Simulation summary

1. SiCl4(a) → SiCl3(a) + Cl(a) on the Si-terminated (111) face of CoSi2: harmonic transition-state theory on rev-vdW-DF2 (remark: this method missed its lab check on barriers) log10 k_f(200 °C) in s⁻¹ 1.2, log10 k_f(300 °C) in s⁻¹ 3.2, log10 k_f(400 °C) in s⁻¹ 4.6, lg(k_rev/s⁻¹) at 300 °C, site-normalised, unit coverages -4.1, log10 of the probability of reaction per surface impingement from the gas at 300 °C -9.4